Simulation summary

Q: What does DFT (r2SCAN) give for CrB-type ScSi in Cmcm, no. 63?
A: The mean Bader charge (Sc) is 1.47 e and the mean Bader charge (Si) is -1.47 e.

Q: What does DFT (r2SCAN) give for Sr3Ni7B2 in R-3m?
A: The elastic constant (C11) is 165 GPa, the elastic constant (C12) is 59.8 GPa, the elastic constant (C13) is 61.3 GPa, the elastic constant (C33) is 173 GPa, the elastic constant (C44) is 37.7 GPa and the elastic constant (C14) is 5.6 GPa.

Task: estimate the DFT (r2SCAN) result for IrLaLi2H8 in P-3, no. 147.
Answer: cohesive energy with spin-orbit coupling 3.25 eV/atom

Q: What does r2SCAN+rVV10 give for TaIBr3 in Immm, no. 71?
A: The electron density of states mass is 3.0 m_e, the effective density of conduction states at 300 K is 1.3e+20 per cm³, the distance to the next conduction band is 0.37 eV, the hole mass is 6.9 m_e, the hole density of states mass is 14 m_e and the effective density of valence states at 300 K is 1.3e+21 per cm³.

Task: estimate the r2SCAN+rVV10 result for RbMgN2H3 in Pnma, no. 62.
Answer: electron effective mass 0.38 electron masses

Q: What does r2SCAN+rVV10 give for AgCa3P in Pnma, no. 62?
A: The mean Bader basin volume (Ca) is 16.1 Å³, the mean Bader basin volume (Ag) is 47.0 Å³ and the mean Bader basin volume (P) is 41.6 Å³.

Task: estimate the DFT (r2SCAN) result for IrHfSc2 in Cmcm, no. 63.
Answer: unscreened plasma energy of free electrons 2.89 eV, least unscreened plasma energy over polarisations 1.87 eV, lowest plasmon 13.89 eV, plasmonic quality −ε1/ε2 at 633 nm 0.04, sunlight absorbed by an opaque piece 44 % and daylight through a 10 nm film 27 %

Task: estimate the DFT (r2SCAN) result for Zr2ScYP4 in P2/m, no. 10.
Answer: electrons per atom (filled shells, Y 4d) 2.2, electrons per atom (filled shells, Sc 3d) 1.8, band centre from the Fermi level (filled shells, Sc 3d) -3.07 eV, electrons per atom (filled shells, Zr 4d) 3.0, electrons per atom (filled shells, P 3p) 3.9 and band centre from the Fermi level (filled shells, P 3p) -3.57 eV

Q: What does r2SCAN+rVV10 give for C10H11N3O2 in P-1, no. 2?
A: The hole mass (at 6° from [10−1]) is 1.7 m_e, the hole mass (at 17° from [101]) is 3.4 m_e and the hole mass (at 3° from the normal to the ac plane) is 34 m_e.

Q: What does DFT (r2SCAN) give for paraelectric hexagonal GaYO3?
A: The shear modulus is 77.5 GPa, the Young's modulus is 203 GPa, the Poisson ratio is 0.31, the density is 5.55 g/cm³, the hydrostatic bulk modulus is 179 GPa and the universal anisotropy index is 0.58.

Task: estimate the DFT (r2SCAN) result for Cr2CeIO8 in Cmmm, no. 65.
Answer: volume 11.9 Å³ per atom

Task: estimate the DFT (r2SCAN) result for Zn3Ni2La4 in P2/m, no. 10.
Answer: volume 23.4 Å³ per atom

Task: estimate the r2SCAN+rVV10 result for PdRbCsCl4 in Pmmm, no. 47.
Answer: formation energy -1.68 eV per atom

Task: estimate the r2SCAN+rVV10 shifted to the HSE06 gap result for PuCs2Br5Cl in I4mm, no. 107.
Answer: refractive index at 589 nm (across c) 1.97 and refractive index at 589 nm (along c) 1.95

Q: What does DFT (r2SCAN) give for Ti2AlSi2 in P4/mbm?
A: The interband ε2 (3 eV) is 16 and the interband ε2 (5 eV) is 12.

Q: What does r2SCAN+rVV10 give for C15H7NO3 in P21?
A: The electrons per atom (filled shells, C 2p) is 2.6, the band centre from the valence band top (filled shells, C 2p) is -5.01 eV, the electrons per atom (filled shells, H 1s) is 0.7, the band centre from the valence band top (filled shells, H 1s) is -5.97 eV, the electrons per atom (filled shells, O 2p) is 4.6 and the band centre from the valence band top (filled shells, O 2p) is -3.35 eV.